DFT results

At the DFT (r2SCAN) level, PmAu5Zn (I-4m2) shows a formation energy of -0.52 eV per atom.
At the DFT (r2SCAN) level, Pa4VSeS4 (R3m) shows a formation energy of -1.54 eV per atom.